spin-polarized r2SCAN+rVV10 on geometries relaxed without spin run on short-circuited Cr(001)/PbTiO₃(001)/Cr(001) capacitor with a tetragonal P4mm film, 16 cation planes thick, ending in TiO2 below and PbO above, bcc Cr strained to fit the film, abrupt single-domain model, at the top electrode (remark: the same calculation in r2SCAN+rVV10 missed its lab check; carriers spilled into the film in r2SCAN+rVV10, so barriers and fields reflect a pinned band edge, not the interface; sensitive to the k-mesh; includes any change in the interface's bonding) finished: change in electron Schottky barrier height on polarization reversal (P away from minus toward the electrode) = 0.05 eV
rev-vdW-DF2 run on SiH3SiH2 adsorbed on Ru/Si-terminated CsCl-type RuSi(110) precovered with 3.1 PF3 per nm², 0.97 nm² cell (remark: this method missed its lab check on clean surfaces; an adsorbate has partly split) finished: ΔE_form (ref. SiH₄(g) and H₂(g)) = -2.01 eV
HSE06 ΔSCF on r2SCAN geometries run on amorphous indium-zinc oxide (1:2 In:Zn), Zn atom (with a share of the trapped electrons; neighbours O at 2.03, 2.09 and 2.11 Å; nearest metal Zn at 2.42 Å; 4.84 Å from the defect) at an O vacancy holding one H (charge -1; as H on metal; the missing O was bonded to 3 In and 2 Zn; nearest metals In at 1.8 Å, Zn at 2.1 Å, In at 2.3 Å, In at 2.8 Å and Zn at 2.9 Å) (remark: not checked against measurements; a learned potential made the glass; it may ionize in a larger cell; metals trap two of the electrons, and in HSE06 such forms are almost never as stable as charge +1; without the cell's charged background, about 0.2 eV higher per unit of positive charge) finished: Zn 2p core-level binding energy shift relative to the Zn average in the defect-free film = -0.02 eV
DFT (PBEsol) run on pristine Mo(110), band of the bend of NH bonded to three Mo (2 modes per cell) at the reacting site after the step NH2* → NH* + H* (earlier: NH2 is adsorbed alone), 1.1 nm² per periodic cell (remark: not checked against measurements; the product may have lower forms) finished: IR intensity per cell with the field normal to the surface = 0.4 km/mol
DFT (r2SCAN) run on aluminium arsenide (space group F-43m, #216), Mg_Al at the Al core of the 30° Shockley partial dislocation, Burgers vector 1/6⟨112⟩, line along ⟨110⟩, glide plane (111), core structure: glide set, with its core atoms paired along the line, one defect per 16.1 Å of line (remark: not checked against measurements; includes the potential of a charged line, which depends on the cell) finished: charge transition level ε(+1/-1) at the dislocation core, relative to the bulk VBM = 1.09 eV
RPBE ΔSCF on r2SCAN+rVV10 geometries run on Pt(111) surface with a 1/4 ML (2×2) oxygen overlayer in fcc hollow sites, C atom (in C9H9O3Ru; bonded to 2 H and C, and to Pt of the surface) of the adsorbed product of the step Ru(dmbd)(CO)3 → C9H9O3Ru* + H* (Ru(dmbd)(CO)3 dissociates at a C-H bond of one of the diene's methyls; dmbd = 2,3-dimethylbutadiene), areal coverage of 0.94 per square nanometer (remark: its lab check passed, but had no case like this; the program warned about the relaxation's electronic state; the product may have lower forms) finished: C 1s binding energy (referenced to the Fermi level, calibrated to one measured line) = 283.29 eV
hybrid DFT (HSE06) run on beta-gallium sesquioxide (space group C2/m, #12), vacancy–calcium defect pair (Va_O–Ca_Ga), CN(O site) = 3 Ga at 1.91 Å on average, CN(Ga site) = 6 O at 2.00 Å on average, total moment 1 μ_B in the +2 charge state and 0 μ_B in the +1 charge state, using the metastable structure of the +2 charge state (remark: from an extrapolated curve; such values missed their lab check) finished: relaxation energy in charge state +2, from the equilibrium geometry of charge state +1 = 0.93 eV, S_HR in charge state +2, from the geometry of charge state +1 = 26
RPBE//rev-vdW-DF2 run on reaction Ir(C2H4)2(acac)* → Ir(C2H4)2* + acac* on Ir(111) precovered with 6.2 CH3 per nm², 1.61 nm² cell, acac: acetylacetonate (remark: it binds differently on the clean surface) finished: coverage-induced shift of the transition-state energy from its clean-surface value, both relative to the gas phase = 4.36 eV
transition-state theory with Eckart tunneling on PBE0-D3(BJ)//ωB97X-D3(BJ) run on silyl-transfer reaction Ta(CH₃O)₅ + Si₂H₆ → Ta(CH₃O)₄(SiH₃) + SiH₃OCH₃ in the gas phase (remark: not checked against measurements) finished: log10 of the high-pressure-limit rate constant (cm³ molecule⁻¹ s⁻¹) at 100 °C = -26.9, log10 of the high-pressure-limit rate constant (cm³ molecule⁻¹ s⁻¹) at 200 °C = -24.5, log10 of the high-pressure-limit rate constant (cm³ molecule⁻¹ s⁻¹) at 300 °C = -23.0, log10 of the high-pressure-limit rate constant (cm³ molecule⁻¹ s⁻¹) at 400 °C = -21.9
DD-PBE0 on HSE06 geometries run on alpha-aluminum(III) oxide (space group R-3c, #167), germanium–germanium defect pair (Ge_Al–Ge_Al), charge +1, spin 1/2, about C3 symmetry, nucleus: O with 3 Al at 1.85 to 2.00 Å and 1 Ge at 1.89 Å, 1.89 Å from the atom with the most spin, mean of 3 alike (remark: this charge is never the stable one; the sign means little, as η is near 1) finished: electric quadrupole interaction constant eQV_zz/h of O-17 = 2.78 MHz
DFT (r2SCAN) run on indium monophosphide, phosphorus on the indium site, charge 0, C3v symmetry, local vibrational mode: the 3rd highest of 6, mostly of atoms other than the defect's P, in a phonon gap (remark: its lab check passed, but had no case like this) finished: harm. freq. = 274 1/cm, vibrational wavenumber in the harmonic approximation using a cell with 64 sites and a single k point = 274 1/cm
hybrid DFT (HSE06) run on aluminium nitride, nitrogen–silicon defect pair (Nᵢ–Si_Al), charge +1, spin 1/2, about Cs symmetry, nucleus: Al with 4 N at 1.86 to 1.88 Å, 2.9 Å from the atom with the most spin (remark: the isotropic part lacks core polarization) finished: aluminum-27 A-tensor principal value closest to zero = -12.0 MHz, ²⁷Al principal hyperfine constant A_ii (middle in magnitude) = -13.4 MHz, principal ²⁷Al hyperfine coupling of largest magnitude = -13.6 MHz
DFT (r2SCAN) run on hexagonal lanthanum sesquioxide, tin substituting for lanthanum, total magnetization (μB): 1 for q = 0, 0 for q = -1 (remark: one charge is never the lowest (negative U)) finished: generalised configuration coordinate offset ΔQ between the 0 and -1 charge states = 2.66 amu^½ Å, maximum displacement of any atom between the q = 0 and q = -1 geometries = 0.17 angstrom
DFT (r2SCAN) run on free sheet of graphene, one impact of a neutral 25 eV Xe atom, incident along the normal, aimed at a point 0.1 Å from the highest C atom, on a line that passes 0.10 Å from C at the top and 1.36 Å from C at the top, slab at 0 K, at the moment of the greatest force on the projectile (remark: not checked against measurements; one trajectory, not a mean) finished: system potential energy measured from that of the unperturbed target and the free projectile = 9.02 eV
HSE06 on r2SCAN geometries run on gallium(III) antimonide (space group F-43m, #216), interstitial beryllium at the 30° Shockley partial with an gallium core, Burgers vector 1/6⟨112⟩, line along ⟨110⟩, glide plane (111), core structure: glide set, with its core atoms paired along the line, one defect per 17.3 Å of line (remark: the same calculation in r2SCAN missed its lab check in Si; an electronic state is unsure) finished: defect–dislocation interaction energy at defect charge q = 0, with attraction counted as positive = 0.82 eV
LAK on r2SCAN geometries run on bulk GaP (F-43m) in which 3.12% of the phosphorus sites are occupied by selenium (impurity density 7.7×10²⁰ cm⁻³), neutral dopants arranged periodically, fixed undoped r2SCAN cell, without spin-orbit interaction (remark: not checked against measurements) finished: number of conduction-band electrons per donor = 1